one Ni atom on free-standing monolayer 1H-MoS2 with two S vacancies, one in each face and as close as they can be, at 6% biaxial tension, where it lands, in a periodic sheet of 79 atoms | HSE06+rVV10 on r²SCAN+rVV10 geometries | HOMO level, with the atom-side vacuum level as zero: -6.14 eV | LUMO energy relative to the vacuum level on the atom's side: -5.45 eV
InSb (indium(III) antimonide), Moᵢ defect | DD-RSH-CAM (remark: this charge state isn't settled) | shortest Mo–Sb bond length, q = +1: 2.88 angstrom
amorphous oxide of In and Zn in the atomic ratio 1:1, In atom (neighbours O at 2.12, 2.12, 2.21 and 2.24 Å; nearest metal In at 3.13 Å; 2.05 Å from the defect) at an O vacancy (charge +1; the missing O was bonded to 3 In; nearest metals In at 1.9 Å, In at 2.1 Å, In at 2.7 Å, Zn at 3.0 Å and Zn at 3.3 Å) | r2SCAN (remark: not checked against measurements; a learned potential made the glass; this method's Ga and In couplings were 30 to 70% too small in two measured radicals; the isotropic part lacks core polarization; this form is never the stable one in HSE06) | isotropic hyperfine parameter a for In-115: 1211 MHz | smallest-magnitude principal value of the ¹¹⁵In hyperfine tensor: 1151 MHz | ¹¹⁵In hyperfine coupling tensor principal component (intermediate in magnitude): 1154 MHz | A_max(¹¹⁵In) (hyperfine principal value of largest magnitude): 1329 MHz
O vacancy near the interface of a-HfO₂ on ML MoS₂, at a depth of 4.2 Å in amorphous HfO₂ from interface 1, 3-fold coordinated by Hf | HISS (remark: one site in one model; a lower structure may be missing; the same calculation in HSE06 missed its lab check) | effective Hubbard correlation energy U of the defect at charge +1: -0.02 eV
added Rh atom in a-Si₃N₄, charge: 0, configurational average over supercells | r²SCAN+rVV10 on r²SCAN geometries (remark: not checked against measurements; a learned potential made the glass; the guest binds to a flaw of the glass in some cells; a lower path may be missing) | overall barrier to travel 10 Å from the most stable position: 3.05 eV
wet-etch step in which aqueous F⁻ breaks the Y-O bond of the Y₂O₃ cluster model YF₂(H₂O)-OY(OH)₂(H₂O), microsolvated by 3 extra waters, 1 mol/L etchant, metal binds the entering ligand first | PBE0-D3(BJ)/SMD//B3LYP-D4 (remark: this method missed its lab check; includes the metal's uptake of water; the metal may hold too few waters; forms with a further bridge, which can be much lower, were left out) | Gibbs free energy of the reactant complex relative to the separated reactants at 25 °C: -51.7 kJ/mol | ΔG‡(TS1) vs. separated reactants (Y–F formation, 25 °C): -25.1 kJ/mol | relative free energy ΔG of IM1 at 25 °C (bond still intact, new ligand other than water at the metal centre, separated reactants taken as zero): -67.1 kJ/mol | ΔG‡ of TS2 (2 H transfers) measured from the separated reactants at 25 °C: -33.2 kJ/mol | G(INT2) − G(separated reactants) at 25 °C (bond intact, new non-aqua ligand on the metal): -32.5 kJ/mol | ΔG(TS3, Y–O cleavage) vs. separated reactants at 25 °C: -28.4 kJ/mol
InGaZnO₄ (amorphous, quench rate = 270 K/ps), O atom (bonded to 1 Ga and 2 Zn; 3.07 Å from the defect) at an O vacancy holding two H (charge +2; as one H on metal and a hydroxyl; the missing O was bonded to 2 In, 1 Ga and 1 Zn; nearest metals Ga at 1.7 Å, Zn at 2.2 Å, In at 2.3 Å, In at 2.3 Å and In at 3.7 Å) | HSE06 on r²SCAN geometries (remark: such values missed their lab check; a learned potential made the glass) | ¹⁷O quadrupolar coupling constant C_Q: 5.45 MHz
model structure 2 for the SiO₂-on-Si(001) system, Si atom (bonded to 1 H at 1.48 Å and 4 O at 1.69 to 1.81 Å; bonded to the added H; 2.6 Å into the amorphous SiO2 from the interface) at interstitial H (charge -1; 3.8 Å into the amorphous SiO2 from the interface) in a stack | PBEsol ΔSCF on HSE06 geometries (remark: atoms' shifts narrowly missed their lab check; one small model of the interface; the frozen core made Si's shifts 12% too large in test molecules) | defect-induced shift in the Si 2p binding energy of the same atom: -1.98 eV | Si 2p chemical shift due to initial-state effects, relative to the same atom in the defect-free system: -1.80 eV | final-state term of ΔEB(Si 2p) relative to the same atom in the defect-free model: -0.18 eV
gas-phase reaction Mo(OiPr)4 → Mo(OiPr)3 + OiPr | a collision-limit estimate on ωB97M-V//PBE0-D3(BJ) (remark: not checked against measurements; a ground state's spin is unsure) | log10 of the upper-bound first-order rate constant (s⁻¹) in the high-pressure limit at 200 °C: -15.2 | log10 of the upper-bound first-order rate constant (s⁻¹) in the high-pressure limit at 300 °C: -9.0 | log10 of the upper-bound first-order rate constant (s⁻¹) in the high-pressure limit at 400 °C: -4.6
amorphous 2:2:1 indium-gallium-zinc oxide, O atom (neighbours Ga at 1.84 Å (which has 4 O), Zn at 1.94 Å (4 O), Ga at 1.97 Å (5 O)), sample 2, generated by quenching, no defect introduced, smeared by 1 eV, energy axis anchored to the peak position measured for ZnO | r²SCAN with half a core hole (remark: not checked against measurements; a learned potential made the glass) | O K-edge σ_abs at peak 1 of 3: 1.10 Mb | O K-edge XAS intensity at the top of peak 2 of 3 (as a cross section): 1.12 Mb | σ_peak (O K-edge XAS, peak 3 of 3): 0.90 Mb
heavily doped InGaZnO₄ (R3m) in which 3.1×10²¹ tin atoms per cm³ replace 25% of the gallium atoms, Ga and Zn on separate crystal planes, periodically arranged neutral dopants, cell fixed to the undoped r2SCAN one, spin-orbit interaction omitted | LAK on r²SCAN geometries (remark: the same calculation in HSE06 missed its lab check) | m_opt,∥c (undoped host, RBA, matched electron concentration): 0.960 mₑ | optical effective mass perpendicular to the c axis (undoped host, rigid bands, same electron concentration): 0.555 mₑ
initially bare Pt(111), after adsorbing 1.2 H per nm², removal of one surface atom as PtH(g), 0.80 nm² cell | rev-vdW-DF2//r²SCAN+rVV10 (remark: not checked against measurements; an upper bound; r2SCAN+rVV10's magnetism here may be an artefact) | E_rem, lowest value among the sites found, any ligands sourced from the surface: 6.18 eV
hydrogenated a-SiCN containing 39 atom % H (Si₃₆N₂₂C₂₈H₅₄ supercell), one CO molecule, in the limiting constriction of one cell, whose centre lies 1.87 Å from the nearest atom of the undistorted network, shortest contact 2.17 Å for C···H | r²SCAN on r²SCAN+rVV10 geometries (remark: not checked against measurements; the glass is a bond-switching model; for the intact gas, which may also react with the glass; the gas only turns or shifts at the saddle) | ETS − E_gas for permeation (TS: highest point of the easiest path through the glass, gas: free-gas reference state): 0.63 eV | diffusion barrier (highest point on the lowest-barrier path through the glass, relative to the lowest-energy site): 0.56 eV
amorphous In-Ga oxide (In:Ga = 1:1), O atom (bonded to 3 In; 3.14 Å from the defect) at an O vacancy (charge 0; the missing O was bonded to 3 Ga; nearest metals Ga at 1.5 Å, Ga at 1.7 Å, Ga at 2.5 Å, In at 3.0 Å and Ga at 3.3 Å) | r2SCAN (remark: such values missed their lab check; a learned potential made the glass) | ¹⁷O quadrupolar coupling constant C_Q: 4.12 MHz | electric field gradient asymmetry parameter: 0.35
Cu (copper) [Fm3̄m], W solute substituting for Cu at the edge dislocation with Burgers vector 1/2⟨110⟩, slip vector 1/2⟨110⟩ on (111), line sense along ⟨112⟩, one defect per 8.7 Å of dislocation length | PBEsol | nearest-neighbor distance of W in the bulk: 2.56 angstrom | Lowdin charge of W, bulk: -0.59 e
added Ru atom in a-HfO₂, charge +1, Fermi level at the gap centre, ⟨lowest-energy site⟩ averaged over the simulation cells | r2SCAN (remark: not checked against measurements; a learned potential made the glass) | E_sol (ref. bulk Ru): 2.82 eV | solution energy relative to a free Ru atom: -3.45 eV
α-cristobalite SiO₂(101) at a single-silanol coverage of 4.9 groups/nm², etch step (*NH)2(*O)SiF + H2O(g) → (*NH)2SiF(OH) + *OH (H2O breaking the Si-O back bond; NH in place of two of the site's O neighbours), simulation cell of 1.63 nm² | r²SCAN+rVV10 | zero-point energy correction to the barrier relative to the adsorbed reactant: -0.08 eV | ΔZPE (separated reactants → TS): 0.02 eV | zero-point contribution to the adsorption energy of the reactant: 0.1 eV | ΔE_ZPE for forming the product from the separated reactants: 0.10 eV
clean W(110), Si atom (bonded to 2 N and 2 C) of intact adsorbed SiMe2(NMe2)2, adsorbate coverage of 0.88 per nm² | RPBE ΔSCF on r²SCAN+rVV10 geometries (remark: its lab check passed, but had no case like this; at best metastable, as a reacted form is lower; the hole is probably overscreened in this small cell) | Si 2p3/2 core-electron binding energy (CEBE) from EF on a scale anchored to one measured line: 101.99 eV
the reaction HCHO* → HCO* + H* on Al-terminated RuAl(100) | rev-vdW-DF2 (remark: this method missed its lab check) | reaction barrier measured from the adsorbed reactant: 0.83 eV | ETS − E(gas-phase reactant): -1.06 eV
aqueous conversion of [MoO2(C2H5O2)(OH)(H2O)] (distorted octahedral, singlet, ligand bound by 1 alcohol O and 1 alcohol OH, protonated at coordinated alcohol O) to [MoO2(C2H6O2)(OH)2] (trigonal bipyramidal, singlet, ligand bound by 1 alcohol OH, protonated at alcohol O and coordinated alcohol O), balanced by liquid water; ligand, in any protonation state: ethylene glycol | LC-ωPBE-D3(BJ)/SMD//B3LYP-D4 with no outer waters (remark: not checked against measurements) | standard Gibbs energy difference (products − reactants) at 25 °C: 12.8 kJ/mol
MoF₆* → MoF₅* + F* on Mo(321) precovered with 10.8 H/nm², in-plane cell area 1.11 nm² | RPBE//rev-vdW-DF2 (remark: further bonds break past the saddle) | ETS − E(gas-phase reactant): -1.02 eV
SiN:H (amorphous, H content 20 at.%, model Si₄₄N₆₂H₂₆), reaction Si-H + CH3OH → Si-OCH3 + H2 of one molecule with one Si-H bond, scissile bond 1.48 Å, one site picked for a low-lying TS, Si reaction center bound to 1 H and 3 N, departing H bound to 1 Si | r²SCAN+rVV10 (remark: this method missed its lab check on reaction energies; the glass is a bond-switching model) | energy of reaction (referenced to the free gas and pristine glass, with the byproduct desorbed to the gas phase, negative when favorable): -1.45 eV
Ni2ZrAl [Fm-3m], r2SCAN structure | PBEsol + Boltzmann transport with a constant relaxation time (remark: the same calculation in r2SCAN missed its lab check on Hall coefficients for a constant mean free path; the lattice has imaginary phonons at 295 K in one or more functionals) | 295 K ordinary Hall coeff. (low field, − for electrons, + for holes): 0.303 ×10⁻¹⁰ m³/C
MgCp2 adsorbed on bare Ge(100), with buckled dimers (p(2×2)), intact molecule, surface coverage 0.78 nm^-2 | rev-vdW-DF2//r²SCAN+rVV10 (remark: the same calculation in r2SCAN+rVV10 missed its lab check; partly dissociated, with a bond stretched by over 18%) | Ead (negative values indicate attraction to the surface): -1.09 eV